Simulation summary

PBE predicts that LuNbSe₄ (P6̄m2) ((0001) biaxial strain, ε = +0.5%) has a calculated VBM–CBM gap of 0.00 eV.

PET-OMAD-S (machine-learned potential) gives CoNi₃Si₄ (R3) a mean atomic volume of 11.0 Å³/atom.